First-principles data

crystal & space group & case & theory & volume [Å^3/atom] \\
\hline
cadmium metastannate & Cmcm, #63 & - & r²SCAN+rVV10 & 11.9 \\
HfTi2Fe3Al6 & Imm2, #44 & - & DFT-PBEsol & 13.6 \\
La2PdSi3 & Pmm2, #25 & +3% biaxial strain in the (001) plane & hybrid DFT (HSE06) & 22.7 \\
PbCdSnTe3 & Imm2, #44 & - & DFT (LDA) & 29.7 \\